Calculated properties

## MgZnTeSe (space group Pca21)
r²SCAN results
shear modulus: 20 GPa
Young's modulus: 53 GPa

## tetragonal RhPd2Be3 (space group P4/mmm)
r²SCAN results
shear modulus: 104 GPa
Young's modulus: 265 GPa

## scheelite-type TmVO4
r²SCAN results
shear modulus: 69 GPa
Young's modulus: 181 GPa

## Co (space group Im-3m)
r²SCAN results
shear modulus: 104 GPa
Young's modulus: 269 GPa
experiment: Co (α): Young's modulus 210 GPa (298 K); Co (ε, hexagonal, P63/mmc): shear modulus 76 GPa

## Hf2TiN (space group P63/mmc)
r²SCAN results
shear modulus: 89 GPa
Young's modulus: 224 GPa

## orthorhombic SnIrO4 (space group Cmmm)
r²SCAN results
shear modulus: 91 GPa
Young's modulus: 241 GPa

## β-GeS2 (space group P21/c)
r2SCAN+rVV10 results
shear modulus: 11 GPa
Young's modulus: 27 GPa
experiment: GeS2 (amorphous): shear modulus 6.06 GPa (glass, listed for glass transition range), Young's modulus 20 GPa

## rhombohedral Al2S3 (space group R-3c)
r2SCAN+rVV10 results
shear modulus: 60 GPa
Young's modulus: 153 GPa

## Ba5SbI4 (space group I4/m)
r²SCAN results
shear modulus: 12 GPa
Young's modulus: 31 GPa

## orthorhombic SrFeSbO5 (space group Pbam)
r2SCAN+U results
shear modulus: 60 GPa
Young's modulus: 155 GPa

## hexagonal TaS2 (space group P63/mmc)
r²SCAN results
shear modulus: 25 GPa
Young's modulus: 61 GPa

## ZnAs2 (space group P21/c)
r2SCAN+rVV10 results
shear modulus: 35 GPa
Young's modulus: 88 GPa